At the HSE06 on r²SCAN geometries level, a Zn atom (bonded to 4 O; 2.27 Å from the defect) at an O vacancy holding two H (charge 0; as two H on metals; the missing O was bonded to 2 Ga and 1 Zn; nearest metals Ga at 1.8 Å, Ga at 1.9 Å, Zn at 2.4 Å, Zn at 2.6 Å and Ga at 3.4 Å) in amorphous GaZnO_x (Ga/Zn = 1/1) (remark: such values missed their lab check; a learned potential made the glass; includes a lasting rearrangement of the glass; the sign means little, as η is near 1) shows a quadrupole coupling C_Q of ⁶⁷Zn of -18.4 MHz.
According to r²SCAN, the niobium nitride NbN [Fm-3m] (in compression along [110], other stresses relaxed) (remark: in r2SCAN the structure is unstable, or nearly so, even before it's strained) has a distance between the Nb-N neighbours that the load stretches most (at 0% compressive strain) of 2.206 Å, a distance between the Nb-N neighbours that the load stretches most (at 0.8% compressive strain) of 2.207 Å, a distance between the Nb-N neighbours that the load stretches most (at 2% compressive strain) of 2.207 Å, a distance between the Nb-N neighbours that the load stretches most (at 4% compressive strain) of 2.208 Å, a distance between the Nb-N neighbours that the load stretches most (at 5% compressive strain) of 2.206 Å and a distance between the Nb-N neighbours that the load stretches most (at 6% compressive strain) of 2.204 Å.
At the LAK on r²SCAN geometries level, an In atom (bonded to 5 O; 2.69 Å from the defect) (the higher in coupling of 2 such) at interstitial H (charge +1; as a hydroxyl; nearest metals Zn at 2.4 Å, Zn at 2.5 Å, In at 2.6 Å, In at 2.7 Å and In at 2.7 Å) in amorphous InZnO_x (In/Zn = 1/3) (remark: such values missed their lab check, which had only other elements; a learned potential made the glass) shows a quadrupole coupling C_Q of ¹¹⁵In of 179 MHz.
At the r²SCAN level, interstitial Mg in ZrN [Fm-3m] (remark: not checked against measurements) shows a solution energy (against bulk Mg) of 8.52 eV.
At the r²SCAN on HSE06 geometries level, Al on Si's site next to Be on Si's site in 4H-SiC [P63mc] (4H polytype, charge 0, spin 1/2, on the hexagonal site of Si and the quasi-cubic site of Si, about Cs symmetry, nucleus: Si with 4 C at 1.87 to 1.90 Å, 1.87 Å from the atom with the most spin, mean of 2 alike, the higher in isotropic coupling's size of 2 such) (remark: the ground state is unsure; may be spin-contaminated; the isotropic part lacks core polarization) shows an isotropic ²⁹Si hyperfine coupling a of 15.4 MHz and an axial ²⁹Si hyperfine coupling b (A∥ = a + 2b) of 0.45 MHz.
At the rev-vdW-DF2 level, Ir(CH2CHCH2)2(CH2CCH2) on Ir(111) with 5.0 preadsorbed CH3C per nm² (1.61 nm² cell) shows a shortest bond from adsorbate Ir to surface Ir of 2.59 Å, a shortest bond from adsorbate C to surface Ir of 2.12 Å, a longest Ir-C bond length within the adsorbate of 2.17 Å and a longest C-C bond length within the adsorbate of 1.50 Å.
According to r²SCAN+rVV10, an initially clean rutile SnO2(110) slab after H adsorption to 4.7 H per nm² (1.29 nm² cell) (remark: a rebuilt layer, which a real surface needn't reach; electrons probably enter the slab's conduction band, so it's sensitive to the cell and method; from a provisional projection; sensitive to the slab's thickness) has a mean H-O ICOHP (added H bonded to 1 O) of -9.22 eV and a mean H-O bond order ICOBI (added H bonded to 1 O) of 0.79.
At the PBE0-D3(BJ)//ωB97X-D3(BJ) level, the gas-phase reaction CoCp2 + Si(NH2)4 → Co(NH2)Cp + Si(NH2)3(cyclo[CHCHCHCHCH]) (second reactant: a molecular model of an amino group; surface modeled: silicon nitride) (remark: not checked against measurements; DFT didn't confirm the whole path; the saddle lies below the separated products; another of the model's groups binds in the highest saddle, which may lie too low; part of the path wasn't followed, so the barrier may be higher) shows a transition-state enthalpy at 298 K (relative to the separated reactants, doublet path) of 116.7 kJ/mol.
At the DD-r²SCAN level, the beryllium-calcium pair (Be_Ga–Ca_Ga) in wurtzite GaN [P63mc] (in its lowest form at each charge) (remark: the pair may not be bound; its two charges lie on unlike sites or axes; not checked against measurements) shows a transition level above valence band (-1/-2) of 1.74 eV, a pressure coefficient of the transition level's height above the valence band (-1/-2) of 8 meV/GPa and a pressure coefficient of the transition level's depth below the conduction band (-1/-2) of 30 meV/GPa.
At the r²SCAN level, an O atom (bonded to 2 In and 2 Zn; 2.87 Å from the defect) at an O vacancy holding one H (charge -1; as H on metal; the missing O was bonded to 3 In; nearest metals In at 1.9 Å, In at 2.2 Å, In at 2.2 Å, Zn at 3.5 Å and Zn at 3.5 Å) in amorphous InGaZnO_x (In/Ga/Zn molar ratio 3/1/2) (remark: such values missed their lab check; a learned potential made the glass; it may ionize in a larger cell; metals trap two of the electrons, and in HSE06 such forms are almost never as stable as charge +1; includes a lasting rearrangement of the glass) shows a quadrupole coupling C_Q of ¹⁷O of 1.63 MHz and a field-gradient asymmetry η of 0.54.
According to harmonic transition-state theory on RPBE//rev-vdW-DF2, the reaction SiH3Cl* → SiH2Cl* + H* on Si-terminated NbSi2(10-12) precovered with 3.9 N(CH3)2 per nm² (1.53 nm² cell) (remark: the layer rearranges into a higher form than its reference, and a lower one may exist) has a log10 of the backward rate constant in s⁻¹ (300 °C, per site at unit coverages) of 6.6.
According to r²SCAN+rVV10, a surface Zr atom (bonded to 6 O, and to Cl of the adsorbate; 1.6 Å below the adsorbate-free surface's top heavy atom) beside the adsorbed product of the step O-H* + TaCl5 → O-TaCl4* + HCl on hydroxylated (-111) face of monoclinic-phase ZrO2 bearing 4.5 bridging OH groups per square nanometer (coverage 0.75 per nm²) (remark: the product may have lower forms) has a shortest bond length Zr-O of 2.00 Å, a longest bond length Zr-O of 2.58 Å and a bond length Zr-Cl (to the adsorbate) of 2.68 Å.